Computed values

C on O's site with added H near the interface of amorphous HfO2 on amorphous In2O3, 6.4 Å into the amorphous In2O3 from interface 1 by r2SCAN (remark: one site in one model; one charge is only metastable; includes a wider rearrangement of the stack; an unsure charge correction; the same calculation in HSE06 missed its lab check) → (+7/+5) charge transition level above the VBM of amorphous In₂O₃ 2.54 eV, (+5/+4) charge transition level above the VBM of amorphous In₂O₃ 5.53 eV